| Compound | Symmetry | System | Functional | Remark | Result |
|---|---|---|---|---|---|
| ordered HfGe0.5Si0.5O4 | Imm2, No. 44 | - | MACE-MPA-0 (machine-learned potential) | - | highest zone-center phonon frequency of the computed cell 839.8 cm^-1 |
| ordered Hf0.5Ti0.5O2 | Pmc2_1, No. 26 | neutral Ti vacancy (V(Ti)), simulation box of 24 atoms | r²SCAN | - | total magnetic moment per cell 4 μB; maximum local spin moment 0.744 μB |
| ordered CdSe0.5S0.25Te0.25 | Pmm2, No. 25 | - | Stillinger-Weber (force field) | - | average volume per atom 28.4 Å^3/atom |
| NbScPS2 | R3m, No. 160 | 2D form, 1 monolayer | PBE+D3(BJ) | doubtful | work function Φ 6.31 eV |
| ordered In0.8Al0.2As0.4P0.4Sb0.2 | C2, No. 5 | - | GGA-PBEsol | - | average distance from P to its 4 nearest neighbors 2.517 Å; average distance from As to its 4 nearest neighbors 2.596 Å |
| Si2CGe | P3m1 | - | GGA-PBEsol | - | DOS near EF (about ±0.2 eV) 0.260 states/eV per atom; mean magnitude of the group velocity on the Fermi surface 5.762 10⁵ m/s |
| AlGaNP | Cm, No. 8 | (010) facet, slab thickness = 3.5 Å | PET-OMAD-S (machine-learned potential) | - | surface formation energy 0.66 J/m2 |
| GeTiO3 | - | Bi substituting for Ge (Bi(Ge)) in a sheet, 1 out of 6 | GGA-PBEsol | doubtful | IP 3.27 eV |
| MnNb | Cmmm, No. 65 | (010) facet, slab thickness = 9.0 Å | GGA-PBE | - | surface formation energy 1.94 J/m2 |
| beta-Si3N4 | - | neutral Si vacancy (V(Si)), in the silicon-rich limit, using a cell of 28 atoms | SevenNet-l3i5 (machine-learned potential) | - | formation energy 10.94 eV |
| Cd3Se2S | Cmc2_1, No. 36 | (010) facet, slab thickness = 3.7 Å | HSE06@PBE | - | calculated smallest valence-to-conduction band gap at the same k-point 2.661 eV |
| PdAu | - | (11-20) film, about 8 Å thick ({110} on the underlying cubic axes), with Pt for the outermost Pd | r²SCAN | - | DOS near EF (about ±0.2 eV) 0.992 states/eV per atom |